Simulation summary

RbGeBr3 (rubidium germanium tribromide) (R3m) by r2SCAN+rVV10 → binding energy of the lowest excitonic state corrected for screening by lattice polarisation 0.0028 eV, lowest-exciton radius r_exc including lattice polarization 100.9 angstrom, upper phonon energy cutoff capturing nine-tenths of the lattice contribution to screening 26 meV, phonon-screening-induced relative reduction in Eb of the lowest exciton 90 %, ratio of direct exciton binding energy to highest polar phonon energy 0.11
Rb5Na3Te4 (Pm) by r2SCAN+rVV10 → binding energy of the lowest excitonic state corrected for screening by lattice polarisation 0.0996 eV, lowest-exciton radius r_exc including lattice polarization 11.4 angstrom, upper phonon energy cutoff capturing nine-tenths of the lattice contribution to screening 21 meV, phonon-screening-induced relative reduction in Eb of the lowest exciton 42 %, ratio of direct exciton binding energy to highest polar phonon energy 4.63
NaLiTe (Pnma) by r2SCAN+rVV10 → binding energy of the lowest excitonic state corrected for screening by lattice polarisation 0.0416 eV, lowest-exciton radius r_exc including lattice polarization 18.4 angstrom, upper phonon energy cutoff capturing nine-tenths of the lattice contribution to screening 42 meV, phonon-screening-induced relative reduction in Eb of the lowest exciton 57 %, ratio of direct exciton binding energy to highest polar phonon energy 0.99
RbNaTe (Pnma) by r2SCAN+rVV10 → binding energy of the lowest excitonic state corrected for screening by lattice polarisation 0.0897 eV, lowest-exciton radius r_exc including lattice polarization 12.8 angstrom, upper phonon energy cutoff capturing nine-tenths of the lattice contribution to screening 22 meV, phonon-screening-induced relative reduction in Eb of the lowest exciton 40 %, ratio of direct exciton binding energy to highest polar phonon energy 4.03